{"formula": "Ba2 Ga1 Pt3", "sg": "No. 25", "case": "neutral Pt vacancy (V_Pt) (next to 3 Pt), relative to the pure elements, supercell of 24 atoms", "xc": "DFT-LDA", "remark": "doubtful: it includes the strain energy of another functional's geometry", "E_form [eV]": 1.00}
{"formula": "Pt3 Rh1 V2", "sg": "No. 25", "xc": "HISS", "calculated energy band gap [eV]": 0.00}